Computed values

Au₂ZnSiTe₄ [I4̄2m] was studied in BLYP+D3(BJ)-ATM, where its energy of formation equals -0.02 eV per atom.